crystal  space group  system  measured  method  remark  result
CrC4  P4/mnc  -  -  RPA@PBEsol  doubtful: it includes the strain energy of another functional's geometry  formation energy 0.97 eV per atom
LiZn2GaS4  I-42m  at 15 GPa  -  r2SCAN  -  lowest optical phonon at the zone centre (negative if imaginary) 80.90 cm⁻¹; mean electronic relative permittivity 5.223; long-wavelength refractive index (mean over directions) 2.285; birefringence (extraordinary less ordinary index) 0.015
AlB2-type vanadium diboride  -  -  -  OFR2  -  resistivity times mean free path, ρλ (along c) 6.225 10⁻¹⁶ Ω m²
CaMg2Se3  P-3m1  lattice parameters set to CaMg2S3 values  -  RS-DDH  -  calculated smallest direct gap 4.041 eV
Sr2TiAlO6  Fm-3m  lattice parameters set to Sr2ZrAlO6 values  -  r2SCAN  -  mean distance to the nearest neighbour 2.136 Å; mean distance from the Ti site to its 6 nearest neighbours 2.001 Å
WIr2Cu  I4/mmm  -  -  BEEF-vdW  -  formation energy -0.15 eV per atom
MgCdCu2  Fm-3m  -  -  MACE-MPA-0 (machine-learned potential)  -  lowest optical phonon at the zone centre (negative if imaginary) 107.5 cm⁻¹
ZnO2  Pa-3  +1% biaxial strain in the (110) plane  unstrained ZnO2 (cubic, Pa-3): density 5.6 g/cm³ (X-ray density, Z = 4)  r2SCAN  -  density 5.528 g/cm³; mean distance to the nearest neighbour 1.688 Å; shortest distance from O to its first shell of neighbours 1.484 Å; longest distance from O to its first shell of neighbours 1.484 Å; strain normal to the (110) plane -0.859 %
Hf8Fe3Ni  P422  -  -  PBEsol  -  volume 17.5 Å³ per atom
MgZn2Te3  Cmc21  -  -  HSE06  -  calculated smallest direct gap 2.609 eV
Cu2MnSiSe2Te2  Fmm2  -  -  evGW@r2SCAN  -  calculated band gap 1.19 eV
LaZrAs  P4/nmm  -  -  SCAN  -  density of states within about 0.2 eV of the Fermi level 0.799 states/eV per atom
Ni2Bi  Fd-3m  -  -  HSE06  -  formation energy 0.17 eV per atom
Sc2SbTe  R3m  -  -  PET-OMat-S (machine-learned potential)  -  lowest optical phonon at the zone centre (negative if imaginary) 101.1 cm⁻¹
Cd2Mg2HgZnS6  Cm  -  -  WC  -  volume 23.6 Å³ per atom
Zn6S5Se  P31m  -  -  r2SCAN  without LO-TO splitting  highest zone-center phonon frequency 332 cm⁻¹